| formula | symmetry | system | method | remark | result |
|---|---|---|---|---|---|
| tetragonal Ag2SrF8 | I422, no. 97 | holes | HSE06 + spin-orbit coupling | - | Seebeck coefficient at room temperature and a carrier concentration of 1e+18 cm⁻³ 669 μV/K; Seebeck coefficient at room temperature and a carrier concentration of 1e+19 cm⁻³ 471 μV/K; Seebeck coefficient at room temperature and a carrier concentration of 1e+20 cm⁻³ 278 μV/K; Seebeck coefficient at room temperature and a carrier concentration of 1e+21 cm⁻³ 117 μV/K |
| rhombohedral PtLi8O6 | R-3, no. 148 | holes | HSE06 + spin-orbit coupling | The holes are so heavy that they may hop rather than move in bands, which the calculation assumes | Seebeck coefficient at 600 K and a carrier concentration of 1e+18 cm⁻³ 822 μV/K; Seebeck coefficient at 600 K and a carrier concentration of 1e+19 cm⁻³ 623 μV/K; Seebeck coefficient at 600 K and a carrier concentration of 1e+20 cm⁻³ 425 μV/K; Seebeck coefficient at 600 K and a carrier concentration of 1e+21 cm⁻³ 223 μV/K |
| triclinic arsenic selenide | P-1, no. 2 | holes | r2SCAN + spin-orbit coupling | - | Seebeck coefficient at 900 K and a carrier concentration of 1e+18 cm⁻³ 652 μV/K; Seebeck coefficient at 900 K and a carrier concentration of 1e+19 cm⁻³ 456 μV/K; Seebeck coefficient at 900 K and a carrier concentration of 1e+20 cm⁻³ 261 μV/K; Seebeck coefficient at 900 K and a carrier concentration of 1e+21 cm⁻³ 93 μV/K |
| rutile chromium dioxide | - | - | r2SCAN | - | μ_Cr 1.83 μ_B; μ_O -0.11 μ_B |